Computed values

Within r²SCAN, the AlFe$_8$Ta$_3$ (10-11) surface (space group P3m1, trigonal) is found to have a surface formation energy of 2.72 J m-2.
BaLu7Nb8C16 (space group P-1) (no spin) was studied in r²SCAN, where its calculated density equals 9.17 g cm⁻³, its energy of cohesion equals 6.88 eV per atom and its electronic density of states at the Fermi level N(E$_F$) equals 0.177 per eV per atom.
The (010) surface of BaCd2O3 (space group Pmmn) was studied in r²SCAN, where its surface formation energy equals 0.78 J m-2.
Within r²SCAN, InCdAu$_2$ (space group Pm, monoclinic) is found to have a calculated density of 12.60 g cm⁻³, a formation energy ΔE$_{cp}$ relative to the most competing phases of 20 meV/atom, an energy of cohesion of 2.81 eV per atom and an electronic density of states at the Fermi level N(E$_F$) of 0.31 per eV per atom.
Within r2SCAN+rVV10, ordered Mg$_{0.8}$Cd$_{0.2}$Se (space group P3m1, trigonal) is found to have a total (electronic + ionic) dielectric constant ε$_0$ for screening of a point charge of 7.2.
Cadmium at the boron position in h-BN was studied in the study of a defect (r2SCAN+rVV10, against HSE06's band edges, with one trapped carrier's self-interaction removed), where its ΔE$_f$ of the defect at midgap under optimal growth conditions for its formation equals 6.59 eV.
Within r2SCAN+rVV10, La$_4$Te$_2$Br$_3$ (space group P-3m1, trigonal) is found to have a mean atomic volume of 32.9 A^3/atom.
Within r²SCAN, the (0001) surface of GaSiTe (space group P-3m1) is found to have an ionisation energy of 5.26 eV.